Calculated properties

Crystal; Symmetry; Case; Functional; Remark; Result
CH2CHCH2 adsorbed on Al/Ni-terminated NiAl(110); -; -; rev-vdW-DF2; -; "net charge of the adsorbed species by Bader analysis -0.70 e; work function shift on adsorption at 1 adsorbate per 0.94 nm² -0.51 eV; wavenumber of the stiffest harmonic adsorbate mode 3064 cm^-1"
Rh; Fm3̄m; under uniaxial compression along [100], all other stress components relaxed; DFT-r2SCAN; past the first instability in r2SCAN; "true compressive stress at 12% compression 31.5 GPa; true compressive stress at 13% compression 31.5 GPa; true compressive stress at 14% compression 30.2 GPa"
H₃PO₄-promoted aqueous-phase hydrolysis of the Si-O linkage in the Si(OH)₃-OSi(OH)F₂ cluster representing SiO₂; -; 3 additional explicit H₂O, etchant at 1 mol L⁻¹, associative reaction path; B3LYP-D4/C-PCM; this method missed its lab check; Gibbs energy change at 25 °C on going from the structure at the foot of the ωB97M-V barrier to the one at its top 87.9 kJ/mol
clean a-InGaZnO₄ slab; -; "surface Zn atom (bonded to 3 O, and to N of the adsorbate; 1.6 Å below the adsorbate-free surface's top heavy atom) beside intact adsorbed In(NMe2)3, coverage = 0.86/nm2"; PBEsol ΔSCF on r²SCAN+rVV10 geometries; "its lab check passed, but had no case like this; one small patch, and a learned potential made the glass; its calibration, in a metal, may not carry over"; Zn 2p3/2 core-level binding energy (CLBE, from the surface's pre-adsorption vacuum level, aligned to one measured peak) 1027.25 eV